Simulation summary

We ran optB88-vdW on TiSiGe (space group F222, no. 22) and found that its calculated VBM–CBM gap is 0.00 eV.

When the (010) facet of demicheleite-(I) (BiSI) (8.3 Å slab) is calculated with HSE06@PBE, the calculated VBM–CBM gap is 2.93 eV. As measured, bulk BiSI (Pnma) has an optical gap of 1.56 eV (light polarised E parallel to c).

When V2Fe2BiAs (space group P-4m2, no. 115) is calculated with GW (G0W0 from PBE), the calculated VBM–CBM gap is 0.35 eV.

We ran HSE03 on the Te-I(10-11) surface (18.9 Å slab) and found that its calculated VBM–CBM gap is 0.00 eV. Measurements on bulk Te (hexagonal, P3121) find a band gap of 0.32 eV (electrical conductivity).

We ran optB88-vdW on LiAg3Be4P4 (space group I4mm, no. 107) and found that its calculated VBM–CBM gap is 0.17 eV.

When an isolated sheet of Sn2Pt2S3Se5 (space group Pm, no. 6) (2-layer-thick film) is calculated with HSE06@PBE, the calculated VBM–CBM gap is 1.50 eV.

When NiAs-type IrSn (space group P63/mmc) is calculated with PBEsol, the calculated VBM–CBM gap is 0.00 eV.

We ran r2SCAN on Cd2TeSe (space group Cm, no. 8) and found that its calculated VBM–CBM gap is 0.92 eV.